Computed values

At the r2SCAN+rVV10 level, NaCaOs4P4 (space group No. 123) shows a magnetic moment per atom of 0.00 μB/atom. According to r²SCAN, CsK2Cu3Sb2 (space group No. 166) has a magnetic moment per atom of 0.00 μB/atom.